Calculated properties

r²SCAN+rVV10//rev-vdW-DF2 run on the reaction Si3H8* → SiH3SiH2SiH2* + H* on Si-terminated C54-TiSi2(111) precovered with 1.7 C6H6 per nm², 1.82 nm² cell (remark: the same calculation in rev-vdW-DF2 missed its lab check on clean surfaces' barriers; the saddle is mainly another motion than the bond's breaking; the clean surface's cell may differ in width) finished: transition-state destabilisation relative to the clean surface, both energies referenced to the gas (positive = less stable) = -0.28 eV